compound & symmetry & system & functional & formation energy of a 5 nm nanoparticle from MLIP-relaxed slabs (no DFT relaxation) [eV per atom] \\
\hline
crednerite CuMnO2 & - & - & r2SCAN+U, with faces that a learned potential relaxed and DFT didn't & -1.418 \\
MgFeGaO4 & Imma & - & r2SCAN, with faces that a learned potential relaxed and DFT didn't & -2.043 \\
Na3Os4O12 & Im-3 & - & r2SCAN+rVV10, with faces that a learned potential relaxed and DFT didn't & -1.260 \\
Ag3SnSe4 & I-42m & face: (0 0 1) & r2SCAN+rVV10, with faces that a learned potential relaxed and DFT didn't & -0.126 \\
Ca3Ga2Sn3O12 & I41/acd & - & r2SCAN, with faces that a learned potential relaxed and DFT didn't & -2.233 \\
Y4AlN3 & P63/mmc & face: (0 0 1) & r2SCAN, with faces that a learned potential relaxed and DFT didn't & -1.286 \\
NaMnCrF6 & P321 & - & r2SCAN+U, with faces that a learned potential relaxed and DFT didn't & -2.977 \\
Ga2Si2O7 & P21/c & - & r2SCAN+rVV10, with faces that a learned potential relaxed and DFT didn't & -2.505 \\